Relaxed structures from a DFT study of the reaction O-BBr2* + H2O → O-BBr(OH)* + HBr (co-reactant's ligand exchange; following O-H* + BBr3 → O-BBr2* + HBr; the grafted B is bonded to one O of the surface) on α-cristobalite SiO2(101) with 4.9 single silanols per nm²

They can include metastable forms, forms that only their symmetry keeps from distorting, and reference structures, such as a clean host or a free molecule. Many lattices were held, and may come from another functional. Learned potentials proposed many of the starting structures, and made any amorphous part.

A slab (1 B, 2 Br, 15 H, 64 O and 32 Si atoms), relaxed in r2SCAN+rVV10 with the first 40 atoms held:
114
Lattice="12.8567 0 0 -2.0524 12.6918 0 0 0 22.5" pbc="T T F"
H 7.08 2.814 6
H 3.353 5.987 6
H -0.375 9.16 6
H 8.755 12.333 6
H 1.73 0.184 6.474
H 10.859 3.357 6.474
H 7.132 6.53 6.474
H 3.405 9.703 6.474
O 5.86 1.102 7.332
O 2.133 4.275 7.332
O 11.262 7.448 7.332
O 7.535 10.621 7.332
Si 6.589 2.542 7.355
Si 2.862 5.715 7.355
Si -0.866 8.888 7.355
Si 8.264 12.061 7.355
Si 2.254 0.295 7.843
O 9.267 0.518 7.774
Si 11.383 3.467 7.843
O 5.539 3.691 7.774
Si 7.656 6.64 7.843
O 1.812 6.864 7.774
Si 3.929 9.813 7.843
O 10.941 10.037 7.774
O 0 2.816 7.898
O 9.129 5.989 7.898
O 5.402 9.162 7.898
O 1.675 12.335 7.898
Si 5.232 0.017 8.345
O 2.383 1.84 8.29
Si 1.505 3.19 8.345
O 11.512 5.013 8.29
Si 10.634 6.363 8.345
O 7.785 8.186 8.29
Si 6.907 9.536 8.345
O 4.058 11.358 8.29
O 7.806 2.577 8.414
O 4.078 5.75 8.414
O 0.351 8.923 8.414
O 9.481 12.096 8.414
Si 9.108 1.72 8.854
O 10.409 2.677 8.865
Si 5.379 4.893 8.854
O 6.681 5.848 8.865
Si 1.651 8.063 8.852
O 2.951 9.023 8.867
Si 10.777 11.238 8.85
O -0.772 12.189 8.867
O 5.234 0.639 9.839
O 1.523 3.842 9.816
O 10.664 7.012 9.82
O 6.937 10.182 9.82
O 1.465 7.475 10.347
O 10.552 10.664 10.344
O 8.929 1.15 10.355
O 5.193 4.325 10.357
O 0.108 2.152 11.24
O 9.212 5.338 11.223
O 5.452 8.527 11.214
Si 4.594 0.43 11.305
Si 0.859 3.589 11.259
Si 9.988 6.76 11.257
Si 6.251 9.938 11.254
O 1.712 11.722 11.302
O -0.181 4.78 11.593
O 8.962 7.962 11.585
O 5.242 11.152 11.581
O 3.599 1.652 11.657
Si 9.404 1.361 11.893
Si 5.676 4.552 11.889
Si 1.932 7.682 11.885
Si 11.029 10.858 11.878
O 10.881 0.761 12.141
O 7.145 3.937 12.137
O 3.41 7.097 12.147
O -0.358 10.213 12.077
O 2.033 9.261 12.234
O 9.519 2.928 12.271
O 5.799 6.121 12.252
Si 1.174 10.61 12.336
O -1.671 12.415 12.271
O 5.762 0.415 12.422
Si 12.432 1.122 12.384
O 2.03 3.65 12.37
Si 8.694 4.31 12.374
O 11.146 6.785 12.388
Si 4.956 7.493 12.368
O 7.405 9.941 12.388
Si -0.399 5.906 12.742
Si 8.721 9.072 12.744
O 8.351 0.576 12.832
Si 3.346 2.801 12.776
O 0.881 6.894 12.827
O 9.99 10.074 12.838
Si 5.043 12.248 12.764
O 4.627 3.786 12.854
O -0.182 1.808 13.841
O 8.924 5.017 13.826
O 5.191 8.196 13.819
O 1.354 11.281 13.825
H 0.731 1.789 14.168
O 2.927 2.169 14.209
H 9.827 4.964 14.173
O -0.757 5.189 14.159
H 6.095 8.149 14.167
O 8.373 8.333 14.152
H 4.986 10.56 14.24
O 4.805 11.506 14.183
H -0.364 4.326 14.338
H 8.724 7.444 14.288
H 3.49 1.538 14.681
B 1.825 11.022 15.039
Br 2.22 9.254 15.659
Br 2.052 12.491 16.276

A slab (1 B, 2 Br, 15 H, 64 O and 32 Si atoms), relaxed in r2SCAN+rVV10 with the first 40 atoms held:
114
Lattice="12.8567 0 0 -2.0524 12.6918 0 0 0 22.5" pbc="T T F"
H 7.08 2.814 6
H 3.353 5.987 6
H -0.375 9.16 6
H 8.755 12.333 6
H 1.73 0.184 6.474
H 10.859 3.357 6.474
H 7.132 6.53 6.474
H 3.405 9.703 6.474
O 5.86 1.102 7.332
O 2.133 4.275 7.332
O 11.262 7.448 7.332
O 7.535 10.621 7.332
Si 6.589 2.542 7.355
Si 2.862 5.715 7.355
Si -0.866 8.888 7.355
Si 8.264 12.061 7.355
Si 2.254 0.294 7.843
O 9.266 0.518 7.774
Si 11.383 3.467 7.843
O 5.539 3.691 7.774
Si 7.656 6.64 7.843
O 1.812 6.864 7.774
Si 3.929 9.813 7.843
O 10.942 10.037 7.774
O 0 2.816 7.898
O 9.129 5.989 7.898
O 5.402 9.162 7.898
O 1.675 12.335 7.898
Si 5.232 0.017 8.345
O 2.383 1.84 8.29
Si 1.505 3.19 8.345
O 11.512 5.013 8.29
Si 10.634 6.363 8.345
O 7.785 8.186 8.29
Si 6.907 9.536 8.345
O 4.058 11.358 8.29
O 7.806 2.577 8.414
O 4.078 5.75 8.414
O 0.351 8.923 8.414
O 9.48 12.096 8.414
Si 10.779 11.239 8.848
Si 9.109 1.721 8.851
O 10.409 2.677 8.865
Si 5.377 4.891 8.852
O 6.679 5.849 8.866
Si 1.649 8.065 8.853
O 2.953 9.022 8.867
O -0.771 12.191 8.867
O 5.244 0.645 9.833
O 1.547 3.853 9.813
O 10.644 7.012 9.822
O 6.923 10.155 9.835
O 5.184 4.295 10.341
O 10.566 10.662 10.338
O 8.946 1.138 10.352
O 1.446 7.5 10.353
O 0.144 2.153 11.213
Si 4.62 0.423 11.299
Si 0.888 3.59 11.256
O 9.209 5.376 11.277
Si 10 6.788 11.285
O 5.464 8.554 11.34
Si 6.302 9.937 11.305
O 1.82 11.68 11.338
O -0.155 4.771 11.598
O 9 8.003 11.639
O 5.307 11.179 11.625
O 3.598 1.617 11.652
Si 9.479 1.387 11.864
Si 5.703 4.508 11.862
Si 1.952 7.659 11.883
Si -1.751 10.859 11.85
O -0.286 10.194 12.005
O 10.94 0.753 12.106
O 7.168 3.869 12.069
O 3.426 7.033 12.067
O 9.588 2.953 12.212
O 5.831 6.078 12.21
O -1.584 12.423 12.224
O 2.078 9.217 12.321
O 5.823 0.48 12.387
Si 12.493 1.11 12.353
O 2.053 3.628 12.377
Si 8.696 4.294 12.375
O 11.191 6.792 12.38
Si 4.962 7.422 12.392
O 7.474 9.966 12.41
Si 1.231 10.592 12.379
Si -0.375 5.895 12.749
Si 5.111 12.345 12.714
O 8.433 0.623 12.845
Si 3.369 2.777 12.768
O 4.659 3.747 12.839
O 0.918 6.868 12.841
Si 8.807 9.125 12.803
O 10.081 10.12 12.849
O -0.134 1.788 13.816
O 1.391 11.293 13.844
O 8.808 4.896 13.872
O 5.234 7.9 13.918
H 0.774 1.758 14.155
O 2.985 2.124 14.208
H 9.689 5.102 14.211
O -0.724 5.181 14.167
O 4.875 11.585 14.157
H -0.408 4.281 14.304
O 8.668 8.478 14.274
H 4.745 8.632 14.312
H 7.863 7.982 14.46
H 3.601 1.492 14.601
H 1.184 10.766 14.621
B 4.173 11.71 15.265
Br 5.679 0.728 15.974
Br 3.725 10.114 16.263

A slab (1 B, 2 Br, 17 H, 65 O and 32 Si atoms), relaxed in r2SCAN+rVV10 with the first 40 atoms held:
117
Lattice="12.8567 0 0 -2.0524 12.6918 0 0 0 22.5" pbc="T T F"
H 7.08 2.814 6
H 3.353 5.987 6
H -0.375 9.16 6
H 8.755 12.333 6
H 1.73 0.184 6.474
H 10.859 3.357 6.474
H 7.132 6.53 6.474
H 3.405 9.703 6.474
O 5.86 1.102 7.332
O 2.133 4.275 7.332
O 11.262 7.448 7.332
O 7.535 10.621 7.332
Si 6.589 2.542 7.355
Si 2.862 5.715 7.355
Si -0.866 8.888 7.355
Si 8.264 12.061 7.355
Si 2.254 0.295 7.843
O 9.267 0.518 7.774
Si 11.383 3.467 7.843
O 5.539 3.691 7.774
Si 7.656 6.64 7.843
O 1.812 6.864 7.774
Si 3.929 9.813 7.843
O 10.941 10.037 7.774
O 0 2.816 7.898
O 9.129 5.989 7.898
O 5.402 9.162 7.898
O 1.675 12.335 7.898
Si 5.232 0.017 8.345
O 2.383 1.84 8.29
Si 1.505 3.19 8.345
O 11.512 5.013 8.29
Si 10.634 6.363 8.345
O 7.785 8.186 8.29
Si 6.907 9.536 8.345
O 4.058 11.358 8.29
O 7.806 2.577 8.414
O 4.078 5.75 8.414
O 0.351 8.923 8.414
O 9.481 12.096 8.414
Si 9.109 1.722 8.847
O 10.409 2.679 8.865
Si 5.378 4.891 8.854
O 6.679 5.849 8.864
Si 1.651 8.062 8.853
O 2.951 9.023 8.867
Si 10.777 11.237 8.852
O -0.773 12.189 8.866
O 5.246 0.656 9.83
O 1.534 3.844 9.816
O 10.672 7.022 9.815
O 6.897 10.176 9.83
O 8.944 1.143 10.345
O 5.197 4.305 10.35
O 1.474 7.453 10.34
O 10.543 10.666 10.344
O 0.126 2.162 11.242
O 9.189 5.378 11.207
Si 4.588 0.43 11.285
Si 0.88 3.596 11.264
Si 9.994 6.782 11.253
O 5.471 8.535 11.306
Si 6.272 9.94 11.296
O 1.739 11.712 11.261
O 3.585 1.64 11.645
O -0.157 4.79 11.595
O 8.985 7.995 11.585
O 5.265 11.152 11.675
Si 9.454 1.402 11.861
Si 5.69 4.522 11.88
Si 1.94 7.678 11.875
Si 11.062 10.858 11.867
O -0.328 10.207 12.019
O 10.909 0.77 12.131
O 7.166 3.913 12.117
O 9.578 2.972 12.203
O 5.806 6.092 12.235
O 3.412 7.077 12.155
O 2.052 9.255 12.199
O -1.639 12.419 12.248
Si 8.707 4.325 12.347
Si 1.198 10.615 12.323
O 5.772 0.448 12.396
Si 12.465 1.12 12.38
O 2.049 3.649 12.378
O 11.149 6.782 12.385
Si 4.958 7.454 12.408
O 7.453 9.977 12.393
Si -0.39 5.914 12.743
Si 5.079 12.344 12.741
O 8.377 0.666 12.821
Si 3.355 2.78 12.78
O 4.652 3.747 12.85
O 0.886 6.906 12.831
Si 8.761 9.098 12.754
O 10.037 10.085 12.85
O -0.156 1.792 13.843
O 8.937 4.997 13.813
O 1.407 11.276 13.786
O 5.163 8.065 13.905
H 0.748 1.744 14.19
O 2.949 2.136 14.209
H 9.843 4.949 14.155
O -0.757 5.197 14.157
H 6.084 8.149 14.196
O 8.388 8.364 14.157
O 4.91 11.645 14.228
H 8.793 7.508 14.343
H -0.323 4.363 14.37
H 3.934 10.5 14.539
H 3.511 1.488 14.665
O 3.104 9.97 14.822
H 4.588 12.247 14.926
B 1.833 10.832 15.017
H 3.297 9.306 15.497
Br 0.575 9.684 16.064
Br 2.439 12.493 16.152

A slab (1 B, 2 Br, 17 H, 65 O and 32 Si atoms), relaxed in r2SCAN+rVV10 with the first 40 atoms held:
117
Lattice="12.8567 0 0 -2.0524 12.6918 0 0 0 22.5" pbc="T T F"
H 7.08 2.814 6
H 3.353 5.987 6
H -0.375 9.16 6
H 8.755 12.333 6
H 1.73 0.184 6.474
H 10.859 3.357 6.474
H 7.132 6.53 6.474
H 3.405 9.703 6.474
O 5.86 1.102 7.332
O 2.133 4.275 7.332
O 11.262 7.448 7.332
O 7.535 10.621 7.332
Si 6.589 2.542 7.355
Si 2.862 5.715 7.355
Si -0.866 8.888 7.355
Si 8.264 12.061 7.355
Si 2.254 0.295 7.843
O 9.267 0.518 7.774
Si 11.383 3.467 7.843
O 5.539 3.691 7.774
Si 7.656 6.64 7.843
O 1.812 6.864 7.774
Si 3.929 9.813 7.843
O 10.941 10.037 7.774
O 0 2.816 7.898
O 9.129 5.989 7.898
O 5.402 9.162 7.898
O 1.675 12.335 7.898
Si 5.232 0.017 8.345
O 2.383 1.84 8.29
Si 1.505 3.19 8.345
O 11.512 5.013 8.29
Si 10.634 6.363 8.345
O 7.785 8.186 8.29
Si 6.907 9.536 8.345
O 4.058 11.358 8.29
O 7.806 2.577 8.414
O 4.078 5.75 8.414
O 0.351 8.923 8.414
O 9.481 12.096 8.414
Si 9.109 1.721 8.85
Si 10.776 11.237 8.849
O 10.409 2.678 8.864
Si 5.379 4.892 8.853
O 6.68 5.849 8.863
Si 1.65 8.063 8.852
O 2.951 9.024 8.867
O -0.772 12.187 8.867
O 5.24 0.635 9.839
O 1.537 3.837 9.819
O 10.679 7.023 9.813
O 6.906 10.183 9.826
O 5.199 4.305 10.347
O 1.464 7.471 10.344
O 10.534 10.657 10.335
O 8.944 1.145 10.35
O 0.146 2.139 11.246
O 9.224 5.349 11.197
Si 4.608 0.432 11.308
Si 0.891 3.577 11.27
Si 10.008 6.764 11.251
O 5.478 8.533 11.279
Si 6.276 9.94 11.289
O 1.747 11.717 11.333
O -0.148 4.767 11.608
O 8.985 7.963 11.588
O 3.612 1.65 11.654
O 5.268 11.148 11.668
Si 9.46 1.382 11.869
Si 5.708 4.532 11.871
Si 1.956 7.666 11.875
Si 11.062 10.832 11.853
O -0.325 10.17 11.978
O 10.922 0.75 12.113
O 7.181 3.91 12.094
O 3.429 7.057 12.11
O 9.586 2.951 12.226
O 5.834 6.102 12.219
O 2.068 9.239 12.245
O -1.625 12.389 12.247
Si 8.722 4.309 12.342
Si 1.188 10.583 12.33
O 5.792 0.436 12.409
Si 12.476 1.092 12.376
O 2.058 3.63 12.386
O 11.169 6.773 12.377
Si 4.969 7.455 12.386
O 7.462 9.959 12.385
Si -0.375 5.902 12.744
O 8.399 0.635 12.831
Si 3.383 2.793 12.788
O 4.669 3.772 12.848
O 0.905 6.892 12.832
Si 8.762 9.072 12.751
O 10.046 10.054 12.841
Si 5.095 12.319 12.769
O -0.152 1.753 13.845
O 8.935 5.007 13.801
O 1.278 11.172 13.847
O 5.135 8.076 13.876
H 0.74 1.681 14.214
O 3.018 2.149 14.229
H 9.829 4.942 14.167
O -0.739 5.205 14.17
H 6.04 8.18 14.2
O 8.406 8.34 14.158
H 8.741 7.446 14.298
O 4.955 11.714 14.282
H -0.302 4.376 14.393
H 4.343 10.969 14.44
H 3.72 1.742 14.763
B 1.616 10.705 15.06
H 6.288 0.108 15.304
O 2.855 10.178 15.262
Br 5.506 0.991 16.2
H 3.002 9.854 16.157
Br 0.34 10.771 16.511

A slab (1 B, 2 Br, 17 H, 65 O and 32 Si atoms), relaxed in r2SCAN+rVV10 with the first 40 atoms held:
117
Lattice="12.8567 0 0 -2.0524 12.6918 0 0 0 22.5" pbc="T T F"
H 7.08 2.814 6
H 3.353 5.987 6
H -0.375 9.16 6
H 8.755 12.333 6
H 1.73 0.184 6.474
H 10.859 3.357 6.474
H 7.132 6.53 6.474
H 3.405 9.703 6.474
O 5.86 1.102 7.332
O 2.133 4.275 7.332
O 11.262 7.448 7.332
O 7.535 10.621 7.332
Si 6.589 2.542 7.355
Si 2.862 5.715 7.355
Si -0.866 8.888 7.355
Si 8.264 12.061 7.355
Si 2.254 0.295 7.843
O 9.267 0.518 7.774
Si 11.383 3.467 7.843
O 5.539 3.691 7.774
Si 7.656 6.64 7.843
O 1.812 6.864 7.774
Si 3.929 9.813 7.843
O 10.941 10.037 7.774
O 0 2.816 7.898
O 9.129 5.989 7.898
O 5.402 9.162 7.898
O 1.675 12.335 7.898
Si 5.232 0.017 8.345
O 2.383 1.84 8.29
Si 1.505 3.19 8.345
O 11.512 5.013 8.29
Si 10.634 6.363 8.345
O 7.785 8.186 8.29
Si 6.907 9.536 8.345
O 4.058 11.358 8.29
O 7.806 2.577 8.414
O 4.078 5.75 8.414
O 0.351 8.923 8.414
O 9.481 12.096 8.414
Si 9.105 1.719 8.85
Si 5.382 4.895 8.849
Si 10.774 11.235 8.848
O 10.409 2.672 8.866
O 6.682 5.851 8.865
Si 1.651 8.066 8.858
O 2.955 9.021 8.865
O -0.775 12.188 8.869
O 5.264 0.666 9.823
O 10.676 7.011 9.819
O 6.919 10.188 9.822
O 1.533 3.782 9.852
O 8.9 1.138 10.343
O 5.208 4.322 10.35
O 10.517 10.636 10.323
O 1.471 7.501 10.362
O 9.297 5.274 11.208
O 5.528 8.464 11.216
O 1.773 11.645 11.165
Si 4.597 0.374 11.26
O 0.085 2.138 11.321
Si 0.898 3.538 11.315
Si 10.028 6.719 11.262
Si 6.292 9.889 11.274
O 3.578 1.569 11.64
O 8.967 7.882 11.616
O -0.094 4.763 11.658
O 5.246 11.056 11.678
Si 11.061 10.786 11.838
Si 9.423 1.313 11.866
Si 5.725 4.518 11.873
Si 1.963 7.706 11.898
O -0.317 10.152 11.93
O 10.88 0.651 12.051
O 7.202 3.91 12.089
O 3.439 7.092 12.113
O -1.656 12.344 12.246
O 9.567 2.868 12.275
O 5.815 6.074 12.289
O 2.07 9.271 12.288
Si 1.186 10.619 12.284
O 5.767 0.386 12.383
Si 12.419 1.027 12.38
O 2.067 3.53 12.444
Si 8.752 4.26 12.357
O 11.193 6.762 12.381
Si 4.985 7.457 12.374
O 7.47 9.916 12.378
O 8.366 0.542 12.822
Si 3.426 2.719 12.773
O 4.696 3.705 12.816
Si -0.344 5.914 12.773
Si 8.763 9.02 12.754
O 10.059 9.986 12.825
Si 5.047 12.24 12.754
O 0.929 6.905 12.85
O 1.271 11.444 13.654
O 8.964 4.964 13.811
O 5.193 8.178 13.819
O -0.206 1.655 13.863
H 9.863 4.918 14.17
O -0.728 5.238 14.204
H 6.088 8.144 14.186
O 8.391 8.321 14.175
O 3.361 2.05 14.267
O 4.754 11.635 14.254
H 8.758 7.446 14.351
H 4.776 10.675 14.377
H 0.072 1.024 14.545
H -0.213 4.483 14.505
H 2.516 1.67 14.566
H 4.312 0.775 14.911
B 1.422 11.537 15.021
H 3.393 12.279 14.981
O 2.509 12.597 15.337
Br 2.006 9.858 15.935
Br -0.293 12.336 15.895

A slab (1 B, 2 Br, 17 H, 65 O and 32 Si atoms), relaxed in r2SCAN+rVV10 with the first 40 atoms held:
117
Lattice="12.8567 0 0 -2.0524 12.6918 0 0 0 22.5" pbc="T T F"
H 7.08 2.814 6
H 3.353 5.987 6
H -0.375 9.16 6
H 8.755 12.333 6
H 1.73 0.184 6.474
H 10.859 3.357 6.474
H 7.132 6.53 6.474
H 3.405 9.703 6.474
O 5.86 1.102 7.332
O 2.133 4.275 7.332
O 11.262 7.448 7.332
O 7.535 10.621 7.332
Si 6.589 2.542 7.355
Si 2.862 5.715 7.355
Si -0.866 8.888 7.355
Si 8.264 12.061 7.355
Si 2.254 0.295 7.843
O 9.267 0.518 7.774
Si 11.383 3.467 7.843
O 5.539 3.691 7.774
Si 7.656 6.64 7.843
O 1.812 6.864 7.774
Si 3.929 9.813 7.843
O 10.941 10.037 7.774
O 0 2.816 7.898
O 9.129 5.989 7.898
O 5.402 9.162 7.898
O 1.675 12.335 7.898
Si 5.232 0.017 8.345
O 2.383 1.84 8.29
Si 1.505 3.19 8.345
O 11.512 5.013 8.29
Si 10.634 6.363 8.345
O 7.785 8.186 8.29
Si 6.907 9.536 8.345
O 4.058 11.358 8.29
O 7.806 2.577 8.414
O 4.078 5.75 8.414
O 0.351 8.923 8.414
O 9.481 12.096 8.414
Si 5.38 4.897 8.846
Si 10.774 11.238 8.85
Si 9.102 1.719 8.853
O 10.411 2.668 8.866
O 6.684 5.848 8.866
Si 1.65 8.066 8.858
O 2.956 9.018 8.865
O -0.773 12.188 8.87
O 5.26 0.647 9.836
O 1.548 3.779 9.849
O 10.686 6.995 9.825
O 6.961 10.165 9.824
O 5.18 4.34 10.348
O 10.516 10.677 10.341
O 8.873 1.165 10.353
O 1.449 7.509 10.362
O 9.293 5.265 11.23
O 5.513 8.477 11.227
O 1.823 11.594 11.193
Si 4.633 0.332 11.289
O 0.118 2.09 11.291
Si 0.907 3.509 11.301
Si 10.047 6.7 11.271
Si 6.31 9.888 11.268
O -0.104 4.713 11.646
O 8.993 7.869 11.618
O 5.297 11.093 11.602
O 3.601 1.519 11.686
Si 9.393 1.308 11.879
Si 5.72 4.524 11.862
Si 1.957 7.665 11.895
O -0.312 10.166 11.922
Si 11.059 10.781 11.859
O 10.865 0.655 12.002
O 7.189 3.888 12.031
O 3.443 7.056 12.054
O 9.542 2.855 12.338
O 5.821 6.072 12.315
O 2.048 9.219 12.349
Si 1.196 10.591 12.309
O 5.79 0.343 12.419
Si 12.389 1.025 12.364
O 2.068 3.487 12.434
Si 8.728 4.25 12.366
O 11.212 6.714 12.39
Si 4.976 7.451 12.369
O 7.472 9.875 12.39
O -1.686 12.328 12.354
O 8.376 0.51 12.845
Si 3.437 2.709 12.769
O 4.699 3.704 12.813
Si -0.331 5.852 12.783
O 0.954 6.826 12.843
Si 8.775 8.993 12.768
O 10.07 9.958 12.832
Si 5.067 12.179 12.78
O 1.291 11.433 13.676
O 8.967 4.899 13.84
O 5.239 8.095 13.839
O -0.248 1.571 13.883
H 8.679 5.807 14.005
H 4.934 8.997 14.019
H 12.436 2.493 14.108
O -0.572 5.1 14.204
O 8.528 8.231 14.184
O 4.884 11.344 14.155
O 3.262 2.094 14.287
H 7.625 8.294 14.522
H 11.39 5.17 14.558
H 2.326 0.924 14.75
H -1.017 12.661 14.656
H 4.071 1.858 14.766
H 4.199 11.621 14.79
B 0.813 11.552 14.967
O 1.898 0.07 15.097
Br -0.187 9.969 15.66
Br 2.366 12.155 16.209

A slab (1 B, 2 Br, 17 H, 65 O and 32 Si atoms), relaxed in r2SCAN+rVV10 with the first 40 atoms held:
117
Lattice="12.8567 0 0 -2.0524 12.6918 0 0 0 22.5" pbc="T T F"
H 7.08 2.814 6
H 3.353 5.987 6
H -0.375 9.16 6
H 8.755 12.333 6
H 1.73 0.184 6.474
H 10.859 3.357 6.474
H 7.132 6.53 6.474
H 3.405 9.703 6.474
O 5.86 1.102 7.332
O 2.133 4.275 7.332
O 11.262 7.448 7.332
O 7.535 10.621 7.332
Si 6.589 2.542 7.355
Si 2.862 5.715 7.355
Si -0.866 8.888 7.355
Si 8.264 12.061 7.355
Si 2.254 0.295 7.843
O 9.267 0.518 7.774
Si 11.383 3.467 7.843
O 5.539 3.691 7.774
Si 7.656 6.64 7.843
O 1.812 6.864 7.774
Si 3.929 9.813 7.843
O 10.941 10.037 7.774
O 0 2.816 7.898
O 9.129 5.989 7.898
O 5.402 9.162 7.898
O 1.675 12.335 7.898
Si 5.232 0.017 8.345
O 2.383 1.84 8.29
Si 1.505 3.19 8.345
O 11.512 5.013 8.29
Si 10.634 6.363 8.345
O 7.785 8.186 8.29
Si 6.907 9.536 8.345
O 4.058 11.358 8.29
O 7.806 2.577 8.414
O 4.078 5.75 8.414
O 0.351 8.923 8.414
O 9.481 12.096 8.414
Si 5.379 4.895 8.847
Si 10.776 11.24 8.847
Si 9.101 1.717 8.85
O 10.41 2.668 8.867
O 6.684 5.846 8.867
Si 1.651 8.068 8.852
O 2.956 9.019 8.866
O -0.773 12.191 8.869
O 5.273 0.655 9.831
O 1.534 3.789 9.849
O 10.662 6.986 9.835
O 6.971 10.169 9.821
O 8.873 1.132 10.337
O 5.175 4.323 10.342
O 10.535 10.676 10.339
O 1.453 7.505 10.355
O 5.562 8.455 11.224
O 1.86 11.588 11.182
Si 4.663 0.328 11.288
O 0.138 2.069 11.276
Si 0.917 3.49 11.307
O 9.339 5.236 11.275
Si 10.055 6.689 11.301
Si 6.345 9.874 11.273
O 5.311 11.061 11.617
O 3.618 1.499 11.694
O -0.112 4.668 11.704
O 9.004 7.846 11.692
Si 11.099 10.778 11.848
Si 9.417 1.267 11.854
Si 5.738 4.495 11.85
Si 1.999 7.668 11.872
O -0.271 10.16 11.902
O 10.891 0.609 11.959
O 7.202 3.839 11.99
O 3.476 7.041 12.013
Si 12.404 1.001 12.343
O 9.577 2.817 12.291
O 5.843 6.041 12.295
O 2.097 9.217 12.331
Si 1.237 10.583 12.294
O -1.637 12.325 12.348
O 5.823 0.336 12.413
O 2.09 3.474 12.425
Si 8.73 4.197 12.364
O 11.252 6.704 12.392
Si 5.012 7.424 12.352
O 7.511 9.873 12.385
O 8.411 0.479 12.838
Si 3.455 2.693 12.77
O 4.721 3.682 12.814
Si -0.284 5.862 12.783
O 0.996 6.84 12.835
Si 8.816 9.011 12.814
O 10.119 9.967 12.828
Si 5.092 12.16 12.783
O 1.332 11.412 13.669
O 5.248 8.047 13.832
O 12.595 1.553 13.864
O 8.765 4.83 13.853
H 5 8.965 14.013
H 12.345 2.454 14.097
O -0.513 5.128 14.224
H 9.606 5.125 14.217
O 4.9 11.343 14.166
O 3.263 2.082 14.289
O 8.644 8.407 14.299
H 7.781 8.038 14.516
H -0.989 12.606 14.588
H 2.331 0.898 14.728
H 4.068 1.846 14.774
H 4.216 11.626 14.798
H -0.261 5.611 15.016
B 0.844 11.536 14.955
O 1.906 0.037 15.063
Br -0.144 9.942 15.655
Br 2.371 12.168 16.21

A slab (1 B, 2 Br, 17 H, 65 O and 32 Si atoms), relaxed in r2SCAN+rVV10 with the first 40 atoms held:
117
Lattice="12.8567 0 0 -2.0524 12.6918 0 0 0 22.5" pbc="T T F"
H 7.08 2.814 6
H 3.353 5.987 6
H -0.375 9.16 6
H 8.755 12.333 6
H 1.73 0.184 6.474
H 10.859 3.357 6.474
H 7.132 6.53 6.474
H 3.405 9.703 6.474
O 5.86 1.102 7.332
O 2.133 4.275 7.332
O 11.262 7.448 7.332
O 7.535 10.621 7.332
Si 6.589 2.542 7.355
Si 2.862 5.715 7.355
Si -0.866 8.888 7.355
Si 8.264 12.061 7.355
Si 2.254 0.294 7.843
O 9.266 0.518 7.774
Si 11.383 3.467 7.843
O 5.539 3.691 7.774
Si 7.656 6.64 7.843
O 1.812 6.864 7.774
Si 3.929 9.813 7.843
O 10.942 10.037 7.774
O 0 2.816 7.898
O 9.129 5.989 7.898
O 5.402 9.162 7.898
O 1.675 12.335 7.898
Si 5.232 0.017 8.345
O 2.383 1.84 8.29
Si 1.505 3.19 8.345
O 11.512 5.013 8.29
Si 10.634 6.363 8.345
O 7.785 8.186 8.29
Si 6.907 9.536 8.345
O 4.058 11.358 8.29
O 7.806 2.577 8.414
O 4.078 5.75 8.414
O 0.351 8.923 8.414
O 9.48 12.096 8.414
Si 9.11 1.721 8.846
Si 1.646 8.064 8.846
O 10.409 2.679 8.866
Si 5.379 4.892 8.858
O 6.679 5.851 8.866
O 2.956 9.015 8.872
Si 10.779 11.237 8.852
O -0.772 12.19 8.867
O 5.259 0.649 9.833
O 1.545 3.846 9.815
O 10.674 7.014 9.819
O 6.896 10.157 9.841
O 8.952 1.127 10.339
O 1.4 7.47 10.326
O 10.565 10.657 10.342
O 5.205 4.321 10.363
O 0.196 2.094 11.213
O 9.231 5.339 11.217
O 1.859 11.605 11.245
Si 4.639 0.36 11.295
Si 0.919 3.542 11.267
Si 10.029 6.746 11.269
O 5.557 8.465 11.34
Si 6.323 9.892 11.325
O -0.146 4.697 11.636
O 9.019 7.944 11.642
O 3.595 1.522 11.689
O 5.29 11.07 11.747
Si 9.502 1.368 11.844
Si 1.943 7.604 11.838
Si 5.709 4.476 11.898
O 3.424 6.971 11.942
Si -1.728 10.819 11.854
O -0.255 10.168 11.962
O 10.96 0.731 12.081
O 7.197 3.883 12.099
O 9.614 2.933 12.202
Si 8.739 4.282 12.349
O 5.801 6.034 12.338
O 2.107 9.154 12.277
Si 1.27 10.543 12.321
O -1.578 12.374 12.259
O 5.839 0.409 12.387
Si 12.514 1.071 12.358
O 2.102 3.587 12.365
O 11.203 6.733 12.383
Si 4.921 7.382 12.365
O 7.522 9.952 12.4
O 8.447 0.617 12.816
Si 3.383 2.695 12.795
O 4.694 3.646 12.843
Si -0.359 5.844 12.762
O 0.945 6.802 12.822
Si 8.825 9.075 12.788
O 10.118 10.042 12.845
Si 5.138 12.31 12.764
O -0.136 1.763 13.816
O 8.952 4.931 13.825
O 1.491 11.223 13.764
O 4.847 8.034 13.867
H 0.761 1.714 14.182
O 2.962 2.092 14.236
H 9.859 4.901 14.165
O -0.737 5.164 14.191
O 8.466 8.406 14.221
H 5.682 8.145 14.339
O 4.99 11.678 14.283
H -0.314 4.327 14.416
H 8.913 7.592 14.473
H 3.279 9.167 14.601
H 3.466 1.396 14.691
H 3.934 10.639 14.709
B 1.809 10.738 15.028
H 4.981 12.315 15.009
O 3.196 10.03 15.052
Br 0.516 9.39 15.757
Br 2.125 12.343 16.28
